orthorhombic GaV6Ti [Amm2]
functional: DFT-PBEsol
bulk modulus B: 175 GPa

cubic PdMoTa2 [Fm-3m]
functional: DFT-PBEsol
bulk modulus B: 235 GPa

tetragonal Nb2Si [I4/mcm]
functional: DFT-PBEsol
bulk modulus B: 204 GPa

rhombohedral PbCs2Se2O8 [R-3m]
functional: DFT-PBEsol
bulk modulus B: 33 GPa

monoclinic Ag2CaP [Cm]
functional: PET-OMat-S (machine-learned potential)
bulk modulus B: 53 GPa

rhombohedral BiAlCdSe [R3m]
functional: PET-OMAD-S (machine-learned potential)
bulk modulus B: 44 GPa

hexagonal LuFrO2 [P63/mmc]
functional: DFT-PBEsol
bulk modulus B: 92 GPa

tetragonal Ca2SrNAs [P4/mmm]
functional: DFT-PBEsol
bulk modulus B: 60 GPa